DFT results

Calculations on Ba3SrSn4O12 (Pmmm) with DFT (r2SCAN) yield a m*_DOS (electrons) of 0.21 mₑ, an effective density of states in the conduction band at 300 K of 2.3e+18 cm^-3, an energy separation to the next conduction band of 2.34 eV, a valence-band hole effective mass of 2.2 mₑ, a hole DOS mass mdh of 5.0 mₑ and an effective valence band density of states (300 K) of 2.8e+20 cm^-3.
Calculations on ClFNa₂ (#129) with DFT (r2SCAN) yield a m*_DOS (electrons) of 0.47 mₑ, an effective density of states in the conduction band at 300 K of 8.1e+18 cm^-3, an energy separation to the next conduction band of 2.07 eV, a valence-band hole effective mass of 5.0 mₑ, a hole DOS mass mdh of 12 mₑ and an effective valence band density of states (300 K) of 1e+21 cm^-3.
Calculations on Na2VO(P2O7) (P4bm) with r2SCAN+U yield a m*_DOS (electrons) of 23 mₑ, an effective density of states in the conduction band at 300 K of 2.8e+21 cm^-3, a ΔE to next CB (same spin) of 0.00 eV, a valence-band hole effective mass of 6.4 mₑ, a hole DOS mass mdh of 8.4 mₑ and an effective valence band density of states (300 K) of 6.1e+20 cm^-3.
Calculations on PON (Cc) with DFT (r2SCAN) yield a m*_DOS (electrons) of 0.84 mₑ, an effective density of states in the conduction band at 300 K of 1.9e+19 cm^-3, an energy separation to the next conduction band of 0.45 eV, a valence-band hole effective mass of 2.6 mₑ, a hole DOS mass mdh of 5.4 mₑ and an effective valence band density of states (300 K) of 3.1e+20 cm^-3.